First-principles data

When CuHf$_{2}$O$_{5}$ (space group P1) is calculated with r²SCAN, the mass density is 9.35 g/cm3, the E$_{compound}$ − E$_{competing}$ phases is 60 meV atom⁻¹ and the cohesive energy per atom is 6.84 eV per atom.
We ran r²SCAN on Ca5VP4 (space group C2/m) and found that its mass density is 2.61 g/cm3, its E$_{compound}$ − E$_{competing}$ phases is 77 meV atom⁻¹, its cohesive energy per atom is 4.06 eV per atom and its DOS at E$_{F}$ is 0.12 per eV per atom.
We ran r²SCAN on As$_{2}$CoSc$_{3}$ (space group Pnma) and found that its net magnetic moment μ is 0.00 μ_B/atom.
We ran derived from diffusion Monte Carlo on cohesion (with LDA's fixed nodes) and from the RPA on formation and cohesion (on r2SCAN's orbitals) on O$_{5}$Sb$_{2}$ (space group C2/c) and found that its cohesive energy missed by the RPA is 0.29 eV per atom.
When CFe$_{4}$ (space group I4/mmm) is calculated with r²SCAN, the incompressibility is 162 GPa.
When CoBSe3 (space group C2/m, #12) is calculated with r2SCAN+rVV10, the mass density is 6.20 g/cm3, the cohesive energy per atom is 4.03 eV per atom and the DOS at E$_{F}$ is 0.277 per eV per atom.
We ran r2SCAN+rVV10 on S$_{3}$SbSc (space group C2/m) and found that its calculated smallest direct gap is 1.68 eV.
When Ga$_{2}$N$_{4}$SnZn (space group Pc) is calculated with r²SCAN, the net magnetic moment μ is 0.00 μ_B/atom.
We ran r²SCAN on AlLaMn$_{3}$N$_{4}$ (space group Pmm2) and found that its mass density is 6.16 g/cm3, its E$_{compound}$ − E$_{competing}$ phases is 120 meV atom⁻¹, its cohesive energy per atom is 4.96 eV per atom and its DOS at E$_{F}$ is 0.23 per eV per atom.
We ran r2SCAN+rVV10 on BiMnNi$_{2}$ (space group P6$_{3}$/mmc) and found that its V/N is 15.2 Å^3/atom.
When CuMgCoO3 (space group P21/m) (no spin) is calculated with r2SCAN+U, the E$_{form}$ is -1.69 eV per atom.
When BaCaGeTe4 (space group I-4) is calculated with r2SCAN+rVV10, the net magnetic moment μ is 0.00 μ_B/atom.
When Cs$_{6}$InSb$_{3}$ (space group P2$_{1}$/m) is calculated with r2SCAN+rVV10, the incompressibility is 15 GPa.
We ran r²SCAN on C$_{4}$Si$_{3}$V (space group P$\bar{4}$3m) and found that its mass density is 3.52 g/cm3, its E$_{compound}$ − E$_{competing}$ phases is 327 meV atom⁻¹, its cohesive energy per atom is 6.19 eV per atom and its DOS at E$_{F}$ is 0.36 per eV per atom.
When AlInN$_{4}$Zn$_{3}$ (space group P6$_{3}$mc) is calculated with r²SCAN, the net magnetic moment μ is 0.00 μ_B/atom.
When O$_{3}$TiV (space group R$\bar{3}$) is calculated with r2SCAN+U, the modulus of rigidity is 89 GPa and the Young's modulus of elasticity is 231 GPa.
We ran r2SCAN+rVV10 on S$_{3}$Sc$_{2}$ (space group R$\bar{3}$c) and found that its E$_{form}$ is -2.18 eV per atom. Measurements on S3Sc2 (Fddd) find a formation enthalpy of -2.4284 eV/atom (298 K).
When ScBe2CN (space group P3m1) is calculated with HSE06, the calculated smallest direct gap is 2.65 eV.
When ordered W$_{0.25}$Mo$_{0.75}$O$_{2}$ (space group C2/m) is calculated with r2SCAN+U, the net magnetic moment μ is 0.67 μ_B/atom.
We ran G0W0 from r2SCAN, before the exciton on BaO$_{2}$Pd (space group Pnma) and found that its calculated QP gap E$_{g}$ (G₀W₀, no e–h interaction) is 3.32 eV.
When BS$_{3}$SbSe (space group P2$_{1}$/c) is calculated with r²SCAN, the E$_{form}$ is -0.32 eV per atom.
When Al$_{2}$Fe$_{3}$Si (space group P$\bar{3}$m1) is calculated with r²SCAN, the V/N is 11.2 Å^3/atom.
When CuF$_{4}$Sc$_{2}$Te$_{2}$ (space group I4$_{1}$/amd) is calculated with r2SCAN+rVV10, the net magnetic moment μ is 0.00 μ_B/atom.
When Cu$_{2}$Ho$_{2}$O$_{5}$ (space group Pna2$_{1}$) is calculated with r²SCAN (remark: 4f moments left out), the maximum atomic magnetic moment μ$_{max}$ is 0.64 μB, the saturation magnetisation μ_0M_s is 0.00 T and the energy by which FM order is favored over the best competing order is -1 meV per magnetic atom.